substitutional Sb on a threefold-coordinated Si site with three Si neighbors near the HfO2/Si(001) interface, 0.6 Å inside the Si from interface 1, where its top (001) surface meets HfO2
functional: DFT (r2SCAN)
remark: one site in one model; not checked against measurements
passivation reaction energy (negative if exothermic) exchanging atoms with rhombohedral Sb and Si (Fermi level at mid-gap of Si): -0.97 eV